Calculated properties

Crystal & System & Functional & Remark & Result \\
\hline
hydrogen interstitial (H_i) in a-InGaZnO$_4$ quenched at a rate of 3 K/ps & average, 3 sites, each with 1 In + 1 Zn around it & HSE06 & a learned potential made the glass; not checked against measurements; in r2SCAN it would probably ionise first at some sites; a larger cell would probably lower r2SCAN's barrier at most sites & lowest saddle-point energy relative to the metal-bound H state for a single hop to a hydroxyl, q = -1 1.34 eV \\
V_OH defect (one H inside an O vacancy) in a-In-Ga-Zn-O with In:Ga:Zn = 3:1:2 & per-site values, averaged & DD-PBE0 & a learned potential made the glass; not checked against measurements; in r2SCAN it would probably ionise first at some sites & lowest saddle-point energy relative to the metal-bound H state for a single hop to a hydroxyl, q = +1 1.29 eV; minimum single-hop migration barrier of H among metal sites, q = +1 1.56 eV \\
interstitial H$_2$ in a-InGaZnO with In:Ga:Zn = 1:3:2 & mean of void-adjacent sites & HISS & a learned potential made the glass; not checked against measurements & lowest elementary-step barrier from H$_2$ to a metal-bound hydrogen atom and a hydroxyl group in the 0 charge state 0.95 eV; lowest single-hop migration barrier of H$_2$ in charge state 0 0.93 eV \\